According to DFT (r2SCAN), Cu16Ta3Nb12WO48 in P2 has a calculated density of 5.48 g/cc, an energy relative to the most stable decomposition products of 54 meV/atom, an atomization energy per atom of 5.98 eV/atom and a DOS(EF) of 0.15 per eV per atom.
According to DFT (r2SCAN), WMnB in Pnma has a bulk elastic modulus of 307 GPa.
At the derived from HSE06, and from the study of doping limits (r2SCAN+rVV10, against HSE06's band edges) level, InSnS2Cl in Pnma shows an energy span from the hole-doping limit to the electron-doping limit of 0.22 eV.
At the DFT (r2SCAN) level, YRuSi in P4/nmm shows a mean surface energy of the equilibrium morphology of 1.32 J/m^2, a percentage of total facet area from the dominant form in the equilibrium morphology of 44 %, a flatness of the equilibrium crystal shape of 2.09, an elongation of the equilibrium crystal shape of 1, a Wadell sphericity of the Wulff polyhedron of 0.85 and an E_f of a 5 nm nanoparticle of -0.662 eV/atom.